Calculations on a Pt_Ru center in cubic ruthenium monosilicide (RuSi) (Pm-3m) (chemical potentials bounded by the elemental phases or spontaneous vacancy formation, competing compounds not considered) with DFT (r2SCAN) (remark: not checked against measurements; may not be converged with the cell's size) yield a dissolution energy of Pt from bulk Pt (Ru-rich) of 0.46 eV and a dissolution energy of Pt from bulk Pt (Si-rich) of 0.19 eV.
Calculations on Pd on Ni's site in Ni3Si (Pm-3m) (rich limits set by the pure elements or spontaneous vacancies, ignoring other compounds) with DFT (r2SCAN) (remark: not checked against measurements) yield a dissolution energy of Pd from bulk Pd (Ni-rich) of 0.49 eV and a dissolution energy of Pd from bulk Pd (Si-rich) of -0.09 eV.
With rev-vdW-DF2 on r2SCAN+rVV10 geometries, we obtain for one Ne atom in amorphous Ga2O3 (at one cell's lowest site, centred 2.28 Å from the nearest atom of the undisturbed glass, closest contact Ne to O 2.46 Å) (remark: not checked against measurements; a learned potential made the glass; bonds of the glass change) a gas insertion energy E_ins (w.r.t. the free gas, negative for binding) of 0.57 eV.
Calculations on a-SiO2 with one OH per six Si and one extra Y atom (+1 charge state, Fermi level at the middle of the gap, averaged over supercells using the most stable site in each) with PBEsol on r2SCAN geometries (remark: not checked against measurements; the glass is a bond-switching model) yield a solution energy with bulk yttrium as the reference state of -3.11 eV and an incorporation energy relative to an isolated Y atom of -7.72 eV.
Calculations on a Pd_Ni center in orthorhombic dinickel silicide (Ni2Si) (Pnma) (lowest-energy inequivalent site, rich limits bounded by the elemental phases or spontaneous vacancy formation, competing compounds not considered) with DFT (r2SCAN) (remark: not checked against measurements) yield a dissolution energy of Pd from bulk Pd (Ni-rich) of 0.20 eV and a dissolution energy of Pd from bulk Pd (Si-rich) of -0.59 eV.
With optB86b-vdW on r2SCAN geometries, we obtain for an Al_Hf center in hexagonal hafnium diboride (HfB2) (P6/mmm) (chemical potentials bounded by the elemental phases or spontaneous vacancy formation, competing compounds not considered) (remark: not checked against measurements; may not be converged with the cell's size) a dissolution energy of Al from bulk Al (Hf-rich) of 3.54 eV and a dissolution energy of Al from bulk Al (B-rich) of 0.41 eV.
Calculations on interstitially incorporated Mg in amorphous Ta75Si25 (relaxation started from the biggest holes in the network, averaged over sites) with DFT (r2SCAN) (remark: not checked against measurements; a learned potential made the glass) yield a solution energy with bulk magnesium as the reference state of 2.47 eV.
With r2SCAN+rVV10, we obtain for one He atom in amorphous Y2Si2O7 (at one cell's lowest site, centred 2.54 Å from the nearest atom of the undisturbed glass, closest contact He to Y 2.54 Å) (remark: not checked against measurements; a learned potential made the glass) a gas insertion energy E_ins (w.r.t. the free gas, negative for binding) of 0.04 eV and a vibrational zero-point contribution to the solution energy E_sol of 0.04 eV.
With DFT (r2SCAN), we obtain for a Ta_Al center in cubic ScAl (Pm-3m) (chemical potentials bounded by the elemental phases or spontaneous vacancy formation, competing compounds not considered) (remark: not checked against measurements) a dissolution energy of Ta from bulk Ta (Sc-rich) of -0.38 eV and a dissolution energy of Ta from bulk Ta (Al-rich) of 0.61 eV.
With r2SCAN+rVV10 on rescaled r2SCAN geometries, we obtain for C trapped at a vacancy of Ta in Ta5N6 (P63/mcm) (the lowest of the inequivalent Ta sites, C next to 1 N, host N/Ta displaced off the lattice sites, including the vacancy's formation, C taken from diamond, removed Ta referred to the pure element) (remark: not checked against measurements; the real crystal is probably full of vacancies, unlike this ideal one; a site further from the vacancy may bind it more) a dissolution energy neglecting zero-point vibrations of 4.05 eV.
Calculations on Bi on V's site in VN (P-6m2) with PBEsol on r2SCAN geometries (remark: not checked against measurements) yield a heat of solution of bismuth (references: bulk Bi and bulk V) of 9.50 eV.
With HSE06 on r2SCAN geometries, we obtain for interstitially incorporated K in amorphous Y2Si2O7 (+1 charge state, Fermi level at the middle of the gap, averaged over supercells using the most stable site in each) (remark: not checked against measurements; a learned potential made the glass; the glass settled further in some cells) an incorporation energy relative to an isolated K atom of -2.81 eV.
Calculations on In on Hf's site in Hf (P63/mmc) with RPBE on r2SCAN geometries (remark: not checked against measurements) yield an E_sol(In) vs. bulk In of -0.27 eV.
Calculations on the bound Cl–vacancy pair, with the vacancy on the C site, in cubic niobium(IV) carbide (NbC) (Fm-3m) (Cl coordination: 6 Nb + 12 C, vacancy E_f included, Cl ref.: HCl with H2 evolved, C ref.: pure element) with PBEsol on rescaled r2SCAN geometries (remark: not checked against measurements; the defect's cell may have distorted, which slightly raises its energy) yield a dissolution energy neglecting zero-point vibrations of 3.00 eV and a dissolution energy with r2SCAN zero-point correction of 3.01 eV.
With PBEsol on r2SCAN geometries, we obtain for a Mn_Ir center in tetragonal iridium dioxide (IrO2) (P42/mnm) (remark: not checked against measurements) a heat of solution of manganese (references: bulk Mn and bulk Ir) of -2.41 eV.
Calculations on interstitially incorporated Ir in amorphous AlN (+2 charge state, Fermi level at the middle of the gap, averaged over supercells using the most stable site in each) with DD-PBE0 on r2SCAN geometries (remark: not checked against measurements; a learned potential made the glass; charge or spin leaves the guest in some cells) yield an incorporation energy relative to an isolated Ir atom of -3.04 eV.
Calculations on one Ar atom in amorphous Sc2O3 (at one cell's lowest site, centred 2.08 Å from the nearest atom of the undisturbed glass, closest contact Ar to O 2.66 Å) with PBE0-D3(BJ) on r2SCAN+rVV10 geometries (remark: not checked against measurements; a learned potential made the glass; bonds of the glass change) yield a gas insertion energy E_ins (w.r.t. the free gas, negative for binding) of 1.21 eV.
Calculations on a Mg_Zr center in cubic zirconium monocarbide (ZrC) (Fm-3m) with optB86b-vdW on r2SCAN geometries (remark: not checked against measurements) yield a heat of solution of magnesium (references: bulk Mg and bulk Zr) of 4.53 eV.
With PBEsol on r2SCAN geometries, we obtain for Pd on Al's site in Mo3Al (Pm-3n) (rich limits set by the pure elements or spontaneous vacancies, ignoring other compounds) (remark: not checked against measurements) a dissolution energy of Pd from bulk Pd (Mo-rich) of 0.27 eV and a dissolution energy of Pd from bulk Pd (Al-rich) of 1.23 eV.
Calculations on an extra Mn atom in amorphous Si3N4 (charge +2, Fermi level at mid-gap, mean over cells' lowest sites) with HSE06 on r2SCAN geometries (remark: not checked against measurements; a learned potential made the glass; the guest binds to a flaw of the glass in some cells; the glass settled further in some cells) yield an incorporation energy relative to an isolated Mn atom of -2.47 eV.
Calculations on a Ti_Si center in cubic nickel disilicide (NiSi2) (Fm-3m) (chemical potentials bounded by the elemental phases or spontaneous vacancy formation, competing compounds not considered) with optB86b-vdW on r2SCAN geometries (remark: not checked against measurements) yield a dissolution energy of Ti from bulk Ti (Ni-rich) of -1.11 eV and a dissolution energy of Ti from bulk Ti (Si-rich) of -0.62 eV.
Calculations on one Ar atom in amorphous phase of ZrSiO4 (guest in the most stable position of one cell, its centre 2.78 Å from the nearest atom of the empty glass, nearest guest–host pair Ar–O at 2.94 Å) with rev-vdW-DF2 on r2SCAN+rVV10 geometries (remark: not checked against measurements; a learned potential made the glass) yield a gas insertion energy E_ins (w.r.t. the free gas, negative for binding) of -0.04 eV.
Calculations on interstitially incorporated La in amorphous Y2Si2O7 (+2 charge state, Fermi level at the middle of the gap, averaged over supercells using the most stable site in each) with DD-PBE0 on r2SCAN geometries (remark: not checked against measurements; a learned potential made the glass; charge or spin leaves the guest in some cells) yield an incorporation energy relative to an isolated La atom of -7.06 eV.
With PBEsol on r2SCAN geometries, we obtain for an Y_Si center in hexagonal tantalum disilicide (TaSi2) (P6222) (chemical potentials bounded by the elemental phases or spontaneous vacancy formation, competing compounds not considered) (remark: not checked against measurements) a dissolution energy of Y from bulk Y (Ta-rich) of 2.33 eV and a dissolution energy of Y from bulk Y (Si-rich) of 3.21 eV.
With DFT (r2SCAN), we obtain for interstitially incorporated Ni in amorphous Ta3N5 (charge state q = 0, lowest-energy site per supercell, averaged over supercells) (remark: not checked against measurements; a learned potential made the glass; charge or spin leaves the guest in some cells; an electronic state is unsure) a solution energy with bulk nickel as the reference state of 0.01 eV and an incorporation energy relative to an isolated Ni atom of -4.58 eV.
With DD-PBE0 on r2SCAN geometries, we obtain for interstitially incorporated Ni in amorphous TiO2 (+3 charge state, Fermi level at the middle of the gap, averaged over supercells using the most stable site in each) (remark: not checked against measurements; a learned potential made the glass) an incorporation energy relative to an isolated Ni atom of -4.74 eV.
Calculations on a Na_Nb center in trigonal diniobium nitride (Nb2N) (P-31m) (chemical potentials bounded by the elemental phases or spontaneous vacancy formation, competing compounds not considered) with optB86b-vdW on r2SCAN geometries (remark: not checked against measurements) yield a dissolution energy of Na from bulk Na (Nb-rich) of 2.64 eV and a dissolution energy of Na from bulk Na (N-rich) of 1.06 eV.
Calculations on an Ir_N center in cubic hafnium mononitride (HfN) (Fm-3m) (chemical potentials bounded by the elemental phases or spontaneous vacancy formation, competing compounds not considered) with PBEsol on r2SCAN geometries (remark: not checked against measurements) yield a dissolution energy of Ir from bulk Ir (Hf-rich) of 3.56 eV and a dissolution energy of Ir from bulk Ir (N-rich) of 5.46 eV.
With RPBE on r2SCAN geometries, we obtain for Os on W's site in WC (P-6m2) (remark: not checked against measurements) a heat of solution of osmium (references: bulk Os and bulk W) of 1.03 eV.
Calculations on interstitially incorporated Ni in amorphous ZrSiO4 (+2 charge state, Fermi level at the middle of the gap, averaged over supercells using the most stable site in each) with r2SCAN+rVV10 on r2SCAN geometries (remark: not checked against measurements; a learned potential made the glass) yield a solution energy with bulk nickel as the reference state of 0.22 eV and an incorporation energy relative to an isolated Ni atom of -4.63 eV.
With PBEsol on r2SCAN geometries, we obtain for interstitially incorporated Ir in amorphous Zr2Al2O7 (+1 charge state, Fermi level at the middle of the gap, averaged over supercells using the most stable site in each) (remark: not checked against measurements; a learned potential made the glass) a solution energy with bulk iridium as the reference state of 2.77 eV and an incorporation energy relative to an isolated Ir atom of -5.60 eV.
Calculations on a Mg_i center in hexagonal tantalum diboride (TaB2) (P6/mmm) with RPBE on r2SCAN geometries (remark: not checked against measurements; it pushes an atom of B off its site) yield an E_sol(Mg) vs. bulk Mg of 9.39 eV.